Calculated properties

* cubic LuRh2(100)/hexagonal AlN(11-20) stack: r²SCAN+rVV10 (remark: this method failed a lab check: work of separation) W_sep 2.92 J/m²